Relaxed structures from a DFT study of Na on Cd's site at the perfect screw dislocation in CdTe (F-43m)

They can include metastable forms and reference structures, such as a clean host or a free molecule. Learned potentials proposed many of the starting structures, and made any amorphous part.

The defect in the dipole's cell (Cd287NaTe288, charge -1), relaxed in r2SCAN:
576
Lattice="24.4714 -22.6404 2.3182 23.7863 22.6404 -2.3204 0 0 18.5481" pbc="T T T"
Cd 33.039 11.845 -0.905
Cd 30.352 8.067 -0.81
Cd 16.935 11.755 -0.809
Te 27.68 7.109 -0.665
Te 30.357 10.907 -0.729
Te 16.927 14.584 -0.735
Cd 22.305 7.985 -0.643
Te 22.308 10.824 -0.642
Cd 24.978 11.789 -0.619
Te 24.968 14.625 -0.465
Cd 19.59 15.526 -0.512
Cd 27.636 15.592 -0.52
Te 19.55 18.351 -0.213
Te 27.58 18.423 -0.233
Cd 22.202 19.327 -0.153
Te 2.278 -0.467 0.237
Cd 45.125 0.42 0.341
Cd 4.934 0.513 0.289
Cd 30.596 -3.254 0.381
Cd 14.467 -3.304 0.496
Te 42.466 -0.555 0.474
Te 10.303 -0.438 0.516
Te 4.9 3.339 0.557
Te 35.901 -4.07 0.837
Cd 39.767 4.207 0.786
Cd 7.565 4.296 0.759
Te 7.569 7.127 0.815
Cd 36.962 0.459 0.927
Cd 36.036 -6.865 0.975
Te 37.087 3.299 1.017
Te 39.744 7.05 0.979
Cd 10.254 8.039 1.095
Cd 34.385 8.036 1.24
Cd 12.922 11.835 1.164
Te 12.948 3.249 1.304
Cd 11.923 -6.963 1.411
Cd 12.925 0.414 1.411
Te 15.612 7.023 1.363
Te 34.374 10.881 1.391
Te 34.348 -0.404 1.54
Cd 15.633 4.184 1.548
Cd 31.698 4.3 1.532
Te 31.697 7.14 1.499
Te 18.283 10.806 1.519
Te 9.252 -7.951 1.612
Cd 18.286 7.97 1.566
Cd 29.003 11.828 1.606
Te 11.94 -4.127 1.732
Te 20.996 3.258 1.746
Te 29.035 3.338 1.744
Te 23.658 7.064 1.68
Cd 26.33 8.029 1.658
Te 26.331 10.868 1.693
Cd 20.954 11.758 1.672
Cd 23.668 4.226 1.801
Te 20.945 14.592 1.803
Te 28.996 14.667 1.781
Cd 38.462 -3.327 1.876
Te 18.361 -0.56 1.871
Cd 23.609 15.557 1.863
Cd 6.455 -3.236 1.983
Cd 21.024 0.425 1.996
Cd 29.085 0.5 1.992
Te 26.413 -0.466 2.082
Te 23.554 18.385 2.149
Cd 26.214 19.36 2.111
Te 23.895 -4.255 2.504
Cd 18.538 -3.345 2.536
Cd 26.564 -3.281 2.529
Te 46.513 -0.503 2.627
Te 6.284 -0.445 2.59
Cd 0.915 0.472 2.575
Te 32.007 -4.155 2.661
Cd 23.995 -18.415 2.842
Cd 23.965 -7.082 2.793
Te 15.881 -4.294 2.821
Cd 41.041 0.357 2.838
Cd 8.93 0.535 2.839
Te 21.329 -19.384 2.909
Te 21.296 -8.05 2.866
Te 29.339 -7.979 2.873
Te 23.995 -15.579 2.972
Cd 26.665 -14.61 2.982
Te 26.671 -11.776 2.959
Cd 21.307 -10.884 2.989
Cd 29.345 -10.807 3.043
Cd 32 -6.942 2.994
Cd 18.635 -14.667 3.095
Cd 15.93 -7.116 3.116
Te 38.386 -0.631 3.098
Te 41.083 3.214 3.08
Te 8.921 3.357 3.089
Te 18.633 -11.829 3.156
Te 34.719 -11.767 3.267
Te 37.384 -7.98 3.327
Cd 38.401 8.008 3.323
Na 34.684 -2.847 3.4
Cd 35.742 4.224 3.377
Te 11.594 7.059 3.439
Cd 13.262 -10.812 3.51
Te 35.726 7.072 3.535
Te 14.259 10.832 3.514
Cd 11.596 4.22 3.587
Te 13.259 -7.97 3.687
Cd 14.273 7.997 3.656
Cd 33.037 11.843 3.734
Te 33.059 3.374 3.833
Cd 30.353 8.063 3.835
Cd 16.93 11.759 3.823
Cd 40.031 -7.068 3.883
Te 14.314 -0.655 3.859
Cd 33.087 0.54 3.898
Te 16.965 3.209 3.893
Te 19.631 7.022 3.897
Te 30.356 10.903 3.911
Te 16.929 14.591 3.884
Cd 7.887 -7.027 3.957
Cd 19.634 4.183 4.044
Te 27.68 7.106 3.974
Cd 22.302 7.988 3.991
Te 22.305 10.826 3.991
Cd 24.974 11.791 4.017
Cd 16.961 0.362 4.142
Te 25.02 3.302 4.13
Cd 27.691 4.266 4.061
Cd 19.592 15.534 4.124
Cd 27.633 15.593 4.117
Te 40.01 -4.254 4.166
Cd 10.468 -3.179 4.182
Te 24.965 14.628 4.17
Te 7.822 -4.187 4.264
Te 22.394 -0.505 4.343
Te 30.435 -0.44 4.322
Cd 42.658 -3.333 4.43
Cd 25.061 0.469 4.379
Te 19.541 18.36 4.426
Te 27.577 18.424 4.404
Cd 22.197 19.329 4.486
Cd 22.549 -3.315 4.806
Te 19.889 -4.293 4.87
Te 27.898 -4.216 4.887
Cd 30.577 -3.273 4.866
Te 2.277 -0.468 4.871
Cd 4.933 0.511 4.926
Cd 45.129 0.428 4.972
Te 25.355 -19.339 5.148
Te 25.311 -8.015 5.124
Cd 14.466 -3.305 5.133
Te 42.471 -0.547 5.104
Cd 19.963 -18.462 5.246
Cd 28.02 -18.368 5.197
Cd 19.949 -7.118 5.181
Cd 27.986 -7.044 5.166
Te 10.302 -0.44 5.154
Te 4.898 3.336 5.194
Te 28.019 -15.535 5.303
Cd 22.642 -14.656 5.296
Te 22.65 -11.818 5.307
Cd 25.321 -10.848 5.271
Te 33.386 -7.953 5.349
Te 19.972 -15.619 5.401
Cd 30.692 -14.574 5.44
Te 30.699 -11.742 5.375
Te 17.28 -8.06 5.427
Cd 39.741 4.175 5.426
Cd 7.563 4.29 5.397
Cd 17.284 -10.896 5.486
Te 7.564 7.121 5.454
Cd 33.377 -10.78 5.555
Te 36.277 -4.325 5.573
Cd 37.035 0.359 5.562
Te 39.733 7.024 5.616
Cd 36.105 -7.118 5.702
Te 37.07 3.217 5.662
Cd 10.248 8.027 5.732
Te 14.602 -11.789 5.801
Cd 12.935 11.738 5.846
Te 12.947 3.248 5.941
Cd 34.382 8.028 5.877
Cd 11.922 -6.965 6.049
Cd 12.924 0.413 6.048
Te 15.609 7.022 6.002
Te 34.373 10.873 6.029
Te 31.699 7.116 6.137
Te 18.283 10.805 6.15
Te 9.251 -7.954 6.25
Cd 15.631 4.183 6.183
Cd 31.704 4.274 6.171
Cd 18.284 7.969 6.2
Cd 29 11.828 6.243
Te 34.402 -0.573 6.264
Te 23.654 7.065 6.315
Cd 26.326 8.029 6.293
Te 26.327 10.868 6.329
Cd 20.953 11.76 6.307
Te 11.939 -4.129 6.37
Te 20.993 3.259 6.381
Te 29.033 3.335 6.385
Cd 23.663 4.228 6.435
Te 20.945 14.594 6.438
Te 28.993 14.666 6.418
Te 18.36 -0.561 6.507
Cd 23.61 15.56 6.5
Cd 38.7 -3.402 6.644
Cd 6.454 -3.236 6.62
Cd 21.023 0.425 6.631
Cd 29.088 0.498 6.621
Te 26.417 -0.464 6.718
Cd 26.213 19.363 6.747
Te 23.553 18.389 6.787
Te 23.895 -4.255 7.146
Cd 18.537 -3.346 7.173
Cd 26.56 -3.275 7.183
Te 6.283 -0.445 7.227
Cd 0.917 0.474 7.21
Te 31.943 -4.182 7.312
Te 46.515 -0.5 7.259
Cd 23.963 -7.084 7.431
Te 21.333 -19.377 7.545
Cd 24 -18.41 7.478
Te 21.294 -8.054 7.504
Te 29.349 -7.968 7.506
Te 15.88 -4.296 7.458
Cd 34.627 -3.3 7.533
Cd 41.071 0.369 7.479
Cd 8.929 0.533 7.477
Te 23.999 -15.574 7.609
Cd 26.669 -14.605 7.619
Te 26.676 -11.77 7.595
Cd 21.301 -10.889 7.627
Cd 32.038 -7.014 7.639
Cd 18.623 -14.681 7.732
Cd 29.35 -10.801 7.676
Te 41.089 3.221 7.719
Te 8.92 3.355 7.727
Te 18.628 -11.841 7.793
Cd 15.928 -7.118 7.754
Te 38.444 -0.665 7.765
Te 34.712 -11.779 7.902
Cd 35.734 4.201 8.006
Cd 38.394 7.996 7.958
Cd 13.259 -10.816 8.148
Te 37.428 -8.079 8.058
Te 11.591 7.055 8.078
Cd 11.595 4.216 8.226
Te 35.72 7.05 8.168
Te 14.276 10.799 8.192
Te 13.258 -7.974 8.324
Cd 14.277 7.966 8.313
Cd 33.035 11.841 8.369
Cd 40.077 -7.15 8.547
Te 14.312 -0.657 8.495
Te 16.961 3.209 8.53
Te 33.067 3.294 8.454
Te 19.628 7.022 8.532
Cd 30.352 8.057 8.464
Te 30.355 10.897 8.545
Cd 16.95 11.725 8.476
Cd 7.884 -7.028 8.594
Cd 33.093 0.448 8.61
Te 27.677 7.105 8.608
Cd 22.298 7.989 8.626
Te 22.302 10.827 8.627
Te 16.951 14.554 8.561
Cd 19.631 4.182 8.679
Cd 27.684 4.266 8.698
Cd 24.972 11.793 8.652
Cd 10.465 -3.181 8.818
Cd 16.958 0.361 8.777
Te 25.014 3.303 8.764
Te 24.963 14.629 8.807
Cd 19.607 15.521 8.772
Cd 27.631 15.597 8.753
Te 40.075 -4.335 8.934
Te 7.82 -4.187 8.901
Te 22.393 -0.506 8.977
Te 30.421 -0.453 8.967
Cd 25.059 0.471 9.013
Te 27.575 18.428 9.041
Cd 42.708 -3.337 9.108
Te 19.564 18.344 9.099
Cd 22.213 19.328 9.136
Cd 22.547 -3.315 9.445
Te 19.887 -4.296 9.507
Te 27.926 -4.215 9.521
Te 2.278 -0.464 9.508
Cd 30.601 -3.242 9.603
Cd 45.147 0.431 9.612
Cd 4.934 0.514 9.562
Te 42.491 -0.55 9.745
Te 25.357 -19.336 9.785
Cd 28.022 -18.365 9.834
Te 25.316 -8.011 9.76
Cd 19.947 -7.121 9.819
Cd 27.991 -7.045 9.806
Cd 14.463 -3.307 9.769
Te 10.3 -0.442 9.792
Te 4.9 3.341 9.831
Cd 19.97 -18.456 9.882
Te 28.021 -15.531 9.94
Cd 22.644 -14.653 9.933
Te 22.652 -11.814 9.943
Cd 25.324 -10.846 9.907
Te 19.973 -15.615 10.038
Te 30.701 -11.735 10.012
Te 33.382 -7.954 10.005
Te 36.093 -4.171 10.016
Cd 7.565 4.297 10.034
Cd 30.693 -14.569 10.077
Cd 17.28 -10.902 10.122
Te 17.279 -8.065 10.064
Cd 39.749 4.184 10.065
Te 7.568 7.129 10.09
Cd 33.386 -10.791 10.196
Cd 37.058 0.388 10.187
Cd 36.063 -7 10.281
Te 37.074 3.238 10.3
Te 39.735 7.03 10.254
Te 14.598 -11.8 10.437
Cd 10.253 8.036 10.369
Cd 34.379 8.022 10.508
Cd 12.921 11.81 10.463
Te 12.947 3.245 10.58
Cd 11.921 -6.967 10.685
Cd 12.923 0.41 10.686
Te 15.615 7.011 10.656
Te 34.371 10.868 10.662
Cd 15.633 4.173 10.829
Cd 31.713 4.251 10.776
Te 31.7 7.098 10.759
Cd 18.291 7.954 10.846
Te 18.294 10.789 10.806
Te 9.249 -7.956 10.885
Te 23.651 7.066 10.95
Cd 26.322 8.03 10.926
Cd 28.997 11.834 10.872
Te 11.938 -4.13 11.006
Te 34.422 -0.487 10.988
Te 20.989 3.258 11.016
Te 29.033 3.333 11.015
Te 26.327 10.869 10.963
Cd 20.961 11.751 10.952
Te 18.356 -0.563 11.142
Cd 23.657 4.229 11.07
Te 20.953 14.584 11.087
Te 28.993 14.671 11.051
Cd 23.614 15.557 11.142
Cd 38.595 -3.308 11.214
Cd 6.452 -3.233 11.257
Cd 21.017 0.425 11.263
Cd 29.076 0.502 11.272
Te 26.411 -0.468 11.351
Te 23.559 18.384 11.437
Cd 26.217 19.363 11.39
Te 23.904 -4.254 11.78
Cd 18.532 -3.347 11.808
Cd 26.573 -3.279 11.817
Te 46.522 -0.501 11.902
Te 6.282 -0.443 11.864
Cd 0.922 0.475 11.85
Te 31.95 -4.178 11.983
Cd 24.002 -18.408 12.115
Te 21.297 -8.052 12.14
Te 29.344 -7.967 12.149
Cd 23.966 -7.082 12.069
Te 15.877 -4.299 12.093
Cd 41.078 0.361 12.113
Cd 8.929 0.537 12.114
Te 21.336 -19.376 12.183
Te 24 -15.572 12.245
Te 26.676 -11.768 12.233
Cd 34.603 -3.19 12.167
Cd 26.67 -14.603 12.256
Cd 21.303 -10.887 12.264
Cd 29.351 -10.801 12.317
Cd 32.028 -7.016 12.3
Cd 18.625 -14.677 12.371
Te 18.63 -11.837 12.43
Cd 15.926 -7.121 12.389
Te 38.432 -0.638 12.408
Te 41.09 3.215 12.356
Te 8.921 3.359 12.363
Te 34.715 -11.767 12.544
Te 37.396 -7.997 12.64
Cd 35.728 4.215 12.647
Cd 38.396 8.002 12.596
Te 11.594 7.06 12.714
Cd 13.257 -10.82 12.782
Te 35.72 7.063 12.803
Te 14.259 10.836 12.81
Cd 11.597 4.221 12.862
Cd 14.27 8 12.942
Te 13.256 -7.977 12.959
Cd 33.035 11.844 13.001
Te 14.314 -0.657 13.134
Te 33.051 3.347 13.1
Cd 30.347 8.066 13.076
Cd 16.939 11.74 13.109
Cd 40.059 -7.119 13.179
Cd 7.885 -7.025 13.229
Te 16.966 3.203 13.173
Te 19.635 7.016 13.179
Te 27.676 7.107 13.239
Te 30.353 10.906 13.172
Te 16.935 14.571 13.186
Cd 33.067 0.513 13.302
Cd 19.636 4.177 13.323
Cd 27.679 4.268 13.328
Cd 22.305 7.983 13.269
Te 22.31 10.821 13.27
Cd 24.978 11.79 13.292
Cd 16.962 0.357 13.418
Te 25.01 3.304 13.396
Te 24.97 14.625 13.447
Cd 19.596 15.525 13.407
Cd 27.636 15.594 13.392
Te 40.005 -4.303 13.51
Te 7.822 -4.185 13.535
Cd 10.467 -3.178 13.454
Te 22.383 -0.507 13.61
Te 30.409 -0.443 13.612
Cd 25.047 0.471 13.643
Cd 42.654 -3.344 13.739
Te 19.534 18.348 13.726
Te 27.583 18.425 13.679
Cd 22.188 19.324 13.77
Te 19.884 -4.296 14.141
Cd 22.544 -3.316 14.075
Te 2.278 -0.465 14.149
Te 27.933 -4.208 14.16
Cd 4.934 0.514 14.201
Cd 30.608 -3.227 14.279
Cd 45.142 0.425 14.25
Te 25.359 -19.335 14.422
Te 25.317 -8.009 14.398
Cd 14.464 -3.307 14.406
Te 42.485 -0.554 14.386
Te 10.302 -0.438 14.427
Cd 19.97 -18.458 14.52
Cd 28.024 -18.363 14.471
Cd 25.325 -10.844 14.546
Cd 19.947 -7.12 14.454
Cd 27.991 -7.037 14.453
Te 4.9 3.34 14.468
Te 28.022 -15.529 14.577
Cd 22.644 -14.653 14.57
Te 22.653 -11.814 14.58
Te 36.048 -4.13 14.615
Te 19.974 -15.616 14.675
Cd 30.694 -14.566 14.715
Te 30.701 -11.732 14.651
Te 17.278 -8.063 14.7
Te 33.38 -7.946 14.652
Cd 39.751 4.185 14.702
Cd 7.565 4.297 14.67
Te 7.568 7.128 14.727
Cd 17.281 -10.899 14.759
Cd 33.382 -10.782 14.839
Cd 36.057 -6.962 14.907
Cd 36.998 0.408 14.857
Te 37.071 3.254 14.936
Te 39.736 7.032 14.89
Cd 10.253 8.037 15.006
Te 14.599 -11.794 15.074
Cd 34.381 8.04 15.142
Cd 12.91 11.838 15.093
Te 12.948 3.249 15.216
Cd 11.921 -6.965 15.32
Cd 12.925 0.414 15.322
Te 15.612 7.022 15.28
Te 34.372 10.884 15.297
Cd 31.673 4.324 15.397
Te 31.689 7.157 15.39
Te 18.289 10.8 15.436
Te 9.249 -7.953 15.52
Cd 15.632 4.183 15.461
Cd 18.288 7.965 15.482
Cd 29.004 11.826 15.512
Te 11.938 -4.129 15.642
Te 34.389 -0.497 15.628
Te 29.021 3.341 15.648
Te 23.66 7.062 15.592
Cd 26.331 8.028 15.566
Te 26.332 10.867 15.603
Cd 20.959 11.753 15.586
Te 20.997 3.256 15.658
Cd 23.667 4.225 15.713
Te 20.95 14.586 15.718
Te 28.997 14.665 15.69
Cd 38.565 -3.297 15.828
Te 18.361 -0.562 15.783
Cd 23.613 15.555 15.777
Cd 6.458 -3.233 15.894
Cd 21.024 0.423 15.906
Cd 29.05 0.506 15.914
Te 26.389 -0.467 15.982
Cd 26.218 19.361 16.022
Te 23.56 18.384 16.06
Te 23.89 -4.257 16.411
Cd 18.537 -3.346 16.446
Cd 26.555 -3.278 16.444
Te 46.513 -0.505 16.543
Te 6.285 -0.443 16.501
Cd 0.915 0.471 16.489
Te 31.977 -4.159 16.629
Cd 23.963 -7.084 16.705
Te 15.88 -4.295 16.731
Cd 41.061 0.362 16.747
Te 21.336 -19.38 16.818
Cd 24.002 -18.41 16.752
Te 21.294 -8.053 16.776
Te 29.348 -7.961 16.789
Cd 8.931 0.537 16.751
Te 24.001 -15.574 16.882
Cd 26.671 -14.603 16.893
Te 26.678 -11.767 16.87
Cd 21.303 -10.888 16.9
Cd 34.667 -3.205 16.9
Cd 18.626 -14.676 17.007
Cd 29.352 -10.794 16.957
Cd 15.929 -7.116 17.026
Cd 32.03 -6.991 16.952
Te 38.419 -0.63 17.04
Te 41.092 3.218 16.991
Te 8.922 3.359 17
Te 18.629 -11.837 17.066
Te 34.713 -11.767 17.181
Cd 38.402 8.014 17.232
Te 37.372 -7.97 17.272
Cd 35.729 4.242 17.281
Cd 13.26 -10.811 17.419
Te 11.594 7.061 17.35
Te 35.724 7.089 17.438
Te 14.261 10.836 17.427
Cd 11.597 4.222 17.499
Te 13.259 -7.969 17.596
Cd 14.271 8.001 17.571
Te 33.029 3.447 17.708
Cd 40.04 -7.108 17.806
Te 14.315 -0.654 17.77
Te 16.966 3.208 17.805
Te 19.634 7.021 17.812
Cd 7.887 -7.027 17.867
Cd 33.008 0.637 17.866
Te 25.02 3.302 18.041
Cd 19.636 4.181 17.958
Cd 27.69 4.27 17.974
Te 39.97 -4.296 18.127
Cd 10.469 -3.178 18.092
Cd 16.962 0.361 18.054
Te 7.824 -4.186 18.174
Te 30.394 -0.451 18.225
Te 22.391 -0.505 18.254
Cd 25.059 0.468 18.294
Cd 42.619 -3.347 18.371
Cd 22.548 -3.315 18.715
Te 19.887 -4.293 18.78
Te 27.911 -4.209 18.78
Te 25.313 -8.012 19.034
Te 25.355 -19.339 19.06
Cd 28.02 -18.367 19.108
Cd 19.95 -7.118 19.092
Cd 27.987 -7.034 19.09
Cd 19.971 -18.459 19.155
Te 28.02 -15.534 19.214
Cd 22.645 -14.654 19.206
Te 22.652 -11.816 19.216
Cd 25.323 -10.846 19.182
Te 19.975 -15.616 19.311
Te 30.699 -11.738 19.287
Te 17.28 -8.058 19.337
Te 33.382 -7.954 19.286
Cd 30.692 -14.571 19.351
Cd 17.285 -10.893 19.395
Cd 33.38 -10.78 19.475
Te 14.602 -11.784 19.71
